DFT results

With r2SCAN+rVV10, we obtain for the reaction N-H* + HfI4 → N-HfI3* + HI at a full inhibitor layer of acetic acid (bound by AcOH + NH2* → C2H3O2* + NH3; 4.3 per nm²), less one molecule per cell, on a-Si$_{3}$N$_{4}$ with 4.3 NH$_{2}$/nm² and 4.3 NH/nm² (A = 1.16 nm² per cell) (remark: not checked against measurements; its edge-sharing tetrahedra may be unusually reactive; one patch of a glass that a learned potential made; the slab has a lower form) a ΔE‡ relative to the separated reactants of -0.14 eV, an activation energy from the adsorbed state of 1.70 eV, a shift of the transition-state energy by the inhibitor, inhibited less uninhibited surface, each at its best site of 1.20 eV and an energy of the separated products relative to the separated reactants of -0.59 eV.
Calculations on the reaction [C5H7O2]* + Hf(NMe2)4 → NMe2* + [C5H7O2]Hf(NMe2)3* (Hf(NMe2)4 = tetrakis(dimethylamido)hafnium) at a full inhibitor layer of acetylacetone (enol) (bound by Hacac + OH* → C5H7O2* + H2O; 3.6 per nm²), less one molecule per cell, on amorphous Al$_{2}$O$_{3}$ with 7.2 OH per 100 Å² of surface (A = 1.11 nm² per cell) with rev-vdW-DF2//r2SCAN+rVV10 (remark: not checked against measurements; an unconfirmed saddle; one patch of a glass that a learned potential made; the slab has a lower form) yield a ΔE‡ relative to the separated reactants of 1.79 eV and an activation energy from the adsorbed state of 2.41 eV.
With rev-vdW-DF2//r2SCAN+rVV10, we obtain for the reaction Hf(MeCp)2Me(OMe) → C14H19HfO* + H* (by C-H scission; Hf(MeCp)2Me(OMe) = methoxo(methyl)bis(methylcyclopentadienyl)hafnium) at a full inhibitor layer of butanethiol (bound by BuSH → C4H9S* + ½ H2; 5.7 per nm²), less one molecule per cell, on bare Ru(0001) (1.57 nm² cell) (remark: not checked against measurements; an unconfirmed saddle) a ΔE‡ relative to the separated reactants of 1.57 eV, an activation energy from the adsorbed state of 2.25 eV and a shift of the transition-state energy by the inhibitor, inhibited less uninhibited surface, each at its best site of 3.30 eV.
With optB88-vdW//r2SCAN+rVV10, we obtain for the reaction O-H* + Hf(NO3)4 → O-Hf(NO3)3* + HNO3 at a full inhibitor layer of (dimethylamino)trimethylsilane (bound by SiMe3(NMe2) + H* → SiC3H9* + C2H7N; 2.8 per nm²), less one molecule per cell, on amorphous SiO2 with 4.1 OH per nm² (1.45 nm² cell) (remark: not checked against measurements; one patch of a glass that a learned potential made; the slab has a lower form) a ΔE‡ relative to the separated reactants of -0.83 eV, an activation energy from the adsorbed state of 0.32 eV, a shift of the transition-state energy by the inhibitor, inhibited less uninhibited surface, each at its best site of -0.31 eV, a reaction energy before product desorption, relative to the separated reactants of -0.87 eV and an energy of the separated products relative to the separated reactants of -0.03 eV.
With rev-vdW-DF2//r2SCAN+rVV10, we obtain for the reaction [C5H5N]H* + Hf(NMe2)4 → [C5H5N]Hf(NMe2)3* + HNMe2 (Hf(NMe2)4 = tetrakis(dimethylamido)hafnium) at a full inhibitor layer of pyridine (bound by pyridine + H* → C5H6N*; 1.4 per nm²), less one molecule per cell, on amorphous TiO$_{2}$ with 4.1 OH per 100 Å² of surface (A = 1.46 nm² per cell) (remark: not checked against measurements; a higher saddle may lie on the way; from a constrained structure, not a true saddle; one patch of a glass that a learned potential made) a ΔE‡ relative to the separated reactants of -0.79 eV and an activation energy from the adsorbed state of 1.00 eV.
With optB88-vdW//r2SCAN+rVV10, we obtain for the reaction Hf(OtBu)4 → C16H35HfO4* + H* (by C-H scission; Hf(OtBu)4 = tetrakis(tert-butoxo)hafnium) at a full inhibitor layer of 3-hexyne (bound by hexyne → C6H9* + ½ H2; 2.7 per nm²), less one molecule per cell, on Cu (111), bare (A = 1.48 nm² per cell) (remark: not checked against measurements; the inhibitors move aside, over an unknown barrier) a ΔE‡ relative to the separated reactants of 0.67 eV, an activation energy from the adsorbed state of 2.04 eV, a shift of the transition-state energy by the inhibitor, inhibited less uninhibited surface, each at its best site of 0.52 eV and a reaction energy before product desorption, relative to the separated reactants of -0.18 eV.
With r2SCAN+rVV10, we obtain for the reaction O-H* + HfCp2Cl2 → O-Hf(C5H5)2Cl* + HCl (HfCp2Cl2 = dichlorobis(cyclopentadienyl)hafnium) at a full inhibitor layer of acetylacetone (enol) (bound by Hacac + OH* → C5H7O2* + H2O; 3.3 per nm²) on amorphous HfO$_{2}$ with 6.7 OH per 100 Å² of surface (A = 1.19 nm² per cell) (remark: not checked against measurements; from a constrained structure, not a true saddle; one patch of a glass that a learned potential made) a ΔE‡ relative to the separated reactants of 2.87 eV, an activation energy from the adsorbed state of 3.55 eV and a shift of the transition-state energy by the inhibitor, inhibited less uninhibited surface, each at its best site of 3.42 eV.
Calculations on the reaction Ru(tmm)(CO)3 → C7H5O3Ru* + H* (by C-H scission; Ru(tmm)(CO)3 = tricarbonyl(trimethylenemethane)ruthenium) at a full inhibitor layer of aniline (bound by aniline → C6H6N* + ½ H2; 2.0 per nm²) on Co (0001), bare (A = 1.47 nm² per cell) with rev-vdW-DF2//r2SCAN+rVV10 (remark: not checked against measurements; the inhibitors move aside, over an unknown barrier; the top may be a constrained point on the way into the layer) yield a ΔE‡ relative to the separated reactants of 0.16 eV and a shift of the transition-state energy by the inhibitor, inhibited less uninhibited surface, each at its best site of 2.35 eV.
With optB88-vdW//r2SCAN+rVV10, we obtain for the reaction Hf(NEtMe)4 → C12H31HfN4* + H* (by C-H scission; Hf(NEtMe)4 = tetrakis(ethylmethylamido)hafnium) at a full inhibitor layer of butanal (bound by butanal → C4H7O* + ½ H2; 4.0 per nm²) on W (110), bare (A = 1.48 nm² per cell) (remark: not checked against measurements; an unconfirmed saddle) a ΔE‡ relative to the separated reactants of 1.21 eV, an activation energy from the adsorbed state of 2.13 eV and a shift of the transition-state energy by the inhibitor, inhibited less uninhibited surface, each at its best site of 3.93 eV.
With rev-vdW-DF2 on r2SCAN+rVV10 geometries, we obtain for the reaction Si-C + HF → Si-F + H-C of one molecule with one Si-C bond in amorphous silicon oxycarbide with 9% C and no H (modelled as Si42C10O64) (at one 1.89 Å bond picked as typical, with the attacked Si bonded to 2 O and 2 C, and the leaving C to 4 Si at angles of 82°, 112° and 120° to the bond) (remark: barely checked against measurements; the glass is a bond-switching model; probably about 0.2 eV too low, to judge by coupled cluster on molecules) a transition-state energy relative to the gas-phase molecule and pristine glass of 1.99 eV and an energy barrier relative to the most stable pre-reaction complex at the bond of 2.27 eV.
With rev-vdW-DF2//r2SCAN+rVV10, we obtain for the reaction AlMe2(OiPr) → AlMe(OiPr)* + Me* (AlMe2(OiPr) = isopropoxodimethylaluminium) on Mo (110), bare (A = 1.12 nm² per cell) (remark: r2SCAN+rVV10 missed its lab check on barriers; a higher saddle may lie on the way) a ΔE‡ relative to the separated reactants of -2.61 eV and a maximum barrier from a local minimum on the reaction path of 0.07 eV.
With ωB97M-V//r2SCAN+rVV10, we obtain for the reaction O-H* + MoO2Cl2 → O-MoO2Cl* + HCl (first ligand exchange) on hydroxylated wurtzite ZnO(0001), with 5.6 bridging OH per nm² (1.08 nm² cell) (remark: r2SCAN+rVV10 missed its lab check on barriers; a higher saddle may lie on the way; the polar slab has an unscreened field) a ΔE$_{TS}$ with reactants at infinite separation as reference of -1.50 eV and an energy barrier of the reverse surface reaction, from adsorbed products of 0.31 eV.
Calculations on the reaction Ti-O + H2O → Ti-OH + H-O of one molecule with one Ti-O bond in TiSi$_{2}$O$_{6}$ in the amorphous state (mean from a sample of 3 typical bonds) with PBE0-D3(BJ) on r2SCAN+rVV10 geometries (remark: barely checked against measurements; a learned potential made the glass; probably about 0.2 eV too low, to judge by coupled cluster on molecules; the search is unsure in glasses with a metal; at some sites the attacked bond doesn't fully break; at some sites a higher saddle may lie on the way) yield a transition-state energy relative to the gas-phase molecule and pristine glass of 0.51 eV.
Calculations on the reaction [C5H7O2]* + Mo(NtBu)2(NMe2)2 → NMe2* + [C5H7O2]Mo(NtBu)2(NMe2)* (Mo(NtBu)2(NMe2)2 = bis(tert-butylimido)bis(dimethylamido)molybdenum) at a full inhibitor layer of acetylacetone (enol) (bound by Hacac → C5H7O2* + ½ H2; 3.4 per nm²) on bare TiN(100) (1.78 nm² cell) with r2SCAN+rVV10 (remark: not checked against measurements; from a constrained structure, not a true saddle) yield a ΔE‡ relative to the separated reactants of 4.23 eV.
With rev-vdW-DF2 on r2SCAN+rVV10 geometries, we obtain for the reaction P-O + H2O → P-OH + H-O of one molecule with one P-O bond in B/P co-doped amorphous silica (3 B and 2 P per 14 Si, Si$_{28}$B$_{6}$P$_{4}$O$_{75}$ supercell) (one reaction site chosen for a low transition state: 1.57 Å bond, attacked P 4-fold coordinated by O, leaving O linked to 1 P and 1 Si at 128° from the bond) (remark: barely checked against measurements; the glass is a bond-switching model; probably about 0.2 eV too low, to judge by coupled cluster on molecules; the highest of 2 saddles; the H passes by way of another atom; a higher saddle may lie on the way) a transition-state energy relative to the gas-phase molecule and pristine glass of 0.81 eV and an energy barrier relative to the most stable pre-reaction complex at the bond of 1.21 eV.
With ωB97M-V//r2SCAN+rVV10, we obtain for the reaction [C4H10O3P]H* + HfCl4 → [C4H10O3P]HfCl3* + HCl at a full inhibitor layer of butylphosphonic acid (bound by BuPO3H2 + OH* → PC4H10O3* + H2O; 4.5 per nm²), less one molecule per cell, on hydroxylated monoclinic ZrO$_{2}$(-111) with 4.5 bridging OH nm⁻² (A = 1.33 nm² per cell) (remark: not checked against measurements; an unconfirmed saddle; the reference layer relaxed to a lower form) a ΔE‡ relative to the separated reactants of 0.17 eV and an activation energy from the adsorbed state of 0.68 eV.
With rev-vdW-DF2 on r2SCAN+rVV10 geometries, we obtain for the reaction Si-CH3 + H2 → Si-H + CH4 of one molecule with one Si-CH3 bond in a-SiCN:H (39 at.% H, Si$_{36}$N$_{22}$C$_{28}$H$_{54}$) (mean from a sample of 3 typical bonds) (remark: barely checked against measurements; the glass is a bond-switching model; probably about 0.2 eV too low, to judge by coupled cluster on molecules) a transition-state energy relative to the gas-phase molecule and pristine glass of 2.79 eV and an energy barrier relative to the most stable pre-reaction complex at the bond of 2.92 eV.
With optB88-vdW//r2SCAN+rVV10, we obtain for the reaction Ru(tmm)(CO)3 → Ru(tmm)(CO)2* + CO (Ru(tmm)(CO)3 = tricarbonyl(trimethylenemethane)ruthenium) at a full inhibitor layer of acetic acid (bound by AcOH + OH* → C2H3O2* + H2O; 3.8 per nm²) on disordered RuO2 layer on Ru(0001), with 3.8 OH per nm² (a model of ruthenium's native oxide) (1.57 nm² cell) (remark: not checked against measurements; from a constrained structure, not a true saddle; its electronic state is in doubt; one patch of a glass that a learned potential made; the true top may be higher) a ΔE‡ relative to the separated reactants of 0.75 eV, an activation energy from the adsorbed state of 1.77 eV and a shift of the transition-state energy by the inhibitor, inhibited less uninhibited surface, each at its best site of 0.46 eV.
With PBE0-D3(BJ) on r2SCAN+rVV10 geometries, we obtain for the reaction Si-O + HCl → Si-Cl + H-O of one molecule with one Si-O bond in porous OSG (SiCOH) network of composition Si$_{27}$C$_{18}$O$_{45}$H$_{54}$ with three Si atoms for every two methyl groups (attack at the Si of one SiO3C1 unit, 1.62 Å bond taken as typical, leaving O shared by 2 Si with a bridging angle of 150°) (remark: barely checked against measurements; the glass is a bond-switching model; probably about 0.2 eV too low, to judge by coupled cluster on molecules) a transition-state energy relative to the gas-phase molecule and pristine glass of 1.17 eV and an energy barrier relative to the most stable pre-reaction complex at the bond of 1.59 eV.
With rev-vdW-DF2 on r2SCAN+rVV10 geometries, we obtain for the reaction Si-O + NH3 → Si-NH2 + H-O of one molecule with one Si-O bond in Si$_{2}$N$_{2}$O in the amorphous state (lowest-lying among such bonds considered) (remark: barely checked against measurements; a learned potential made the glass; probably about 0.2 eV too low, to judge by coupled cluster on molecules; the attacked bond doesn't fully break) a transition-state energy relative to the gas-phase molecule and pristine glass of 0.29 eV.
Calculations on the reaction Ru(tmm)(CO)3 → Ru(tmm)(CO)2* + CO (Ru(tmm)(CO)3 = tricarbonyl(trimethylenemethane)ruthenium) at a full inhibitor layer of acetylacetone (enol) (bound by Hacac + OH* → C5H7O2* + H2O; 2.8 per nm²) on (0001) surface of wurtzite CoO bearing 5.7 bridging OH groups per square nanometre, representing cobalt native oxide (A = 1.40 nm² per cell) with HSE06-D3(BJ)//r2SCAN+rVV10 (remark: not checked against measurements; a higher saddle may lie on the way) yield a ΔE‡ relative to the separated reactants of 2.31 eV, an activation energy from the adsorbed state of 2.84 eV and a shift of the transition-state energy by the inhibitor, inhibited less uninhibited surface, each at its best site of 1.12 eV.